Compound & Space group & System & measured & Theory & Remark & Result \\
\hline
CdAl2CSi & P3m1 & at 3 GPa & - & r2SCAN meta-GGA & - & mass density 4.062 g/cm³; average nearest-neighbor distance 2.268 angstrom; mean Cd-site bond distance (CN = 9) 3.175 angstrom \\
MgCdAlGa3Se8 & R3m & - & - & DFT-LDA & - & E_f -0.63 eV/atom \\
Cs2Pb2Cl3IBr2 & Pmm2 & +1% biaxial strain in the (001) plane & - & DFT (PBEsol) & - & CBM effective mass 0.24 m0 \\
germanium(IV) nitride & No. 220 & - & - & DFT-LDA & - & frequency of the lowest Γ-point optical mode (negative values denote imaginary frequencies) 154.6 1/cm \\
K2FeP2O7 & No. 113 & - & - & r2SCAN meta-GGA & - & highest spin moment of any atom 3.630 Bohr magnetons \\
ScAgF4 & No. 166 & - & - & DFT (PBE) & - & average volume per atom 13.7 Å³ per atom \\
SnSi11 & No. 8 & - & - & DFT-LDA & - & calculated smallest direct gap 0.530 eV \\
YCd & No. 221 & same cell size and shape as TmCd & - & DFT (PBEsol) & - & electronic DOS in a window of about ±0.2 eV centered on the Fermi energy 1.192 states/eV per atom; ⟨vF⟩ 2.853 10⁵ m/s \\
TiTa & No. 141 & - & - & DFT (PBEsol) & - & average volume per atom 17.0 Å³ per atom \\
WTiO4 & No. 65 & +1.5% [001] uniaxial strain & - & DFT-LDA & - & electronic density of states at the Fermi level N(EF) 0.563 states/eV per atom; strain energy 2.155 meV/atom; uniaxial normal stress (compression negative) 4.463 GPa \\
titanium orthosilicate & No. 65 & - & - & DFT (PBEsol) & - & CBM effective mass 0.82 m0 \\
MgZn4Se5 & No. 160 & - & - & DFT (PBE) & doubtful: it includes the strain energy of another functional's geometry & E_f -0.80 eV/atom \\
HgZnSe2 & No. 156 & - & - & DFT (PBEsol) & - & frequency of the lowest Γ-point optical mode (negative values denote imaginary frequencies) 28.42 1/cm \\
IrPdSi2 & No. 11 & - & - & rVV10 & doubtful: it includes the strain energy of another functional's geometry & E_f -0.50 eV/atom \\
tungsten disulphide & - & freestanding sheet, biaxial strain ε∥ = +2% & - & HSE06@PBE & - & valence band maximum below the vacuum level 5.81 eV \\
In6Se5S & - & freestanding sheet, +1% uniaxial strain along the shortest lattice vector & - & r2SCAN meta-GGA & - & strain energy 0.575 meV/atom; uniaxial stress (tension positive) 0.525 N/m \\
melilite-type Ba2CoSi2O7 & - & - & - & r2SCAN meta-GGA & - & calculated gap between occupied and unoccupied bands at the sampled k-points (may overestimate the band gap, reported as 0 below 0.1 eV) 2.18 eV \\
RhIr3O8 & No. 65 & +2% isotropic strain within the (001) plane & - & DFT-LDA & - & average volume per atom 10.6 Å³ per atom \\
CdZnTe2 & No. 160 & -1.2% isotropic strain within the (0001) plane & - & bond-order (force field) & - & frequency of the lowest Γ-point optical mode (negative values denote imaginary frequencies) 61.66 1/cm \\
gallium antimonide & - & - & band gap 0.67 eV (298 K) & DFT (PBEsol) & doubtful: the gap is so narrow that the bands may be crossed or inverted & calculated smallest direct gap 0.062 eV \\
LiMg2O4 & No. 74 & - & - & r2SCAN meta-GGA & doubtful & electronic DOS in a window of about ±0.4 eV centered on the Fermi energy 0.136 states/eV per atom \\
L10 PdFe & - & - & - & CHGNet 0.3.0 (machine-learned potential) & doubtful: it relaxed to a cell whose proportions differ from the given one's by over 8% & average volume per atom 13.9 Å³ per atom \\
TiTaRu2 & No. 123 & -1% [001] uniaxial strain & - & DFT (PBEsol) & - & average volume per atom 14.8 Å³ per atom \\
3R-molybdenum disulphide & No. 160 & +1% isotropic strain within the (0001) plane & - & PBE+D3(BJ) & - & calculated smallest direct gap 1.661 eV \\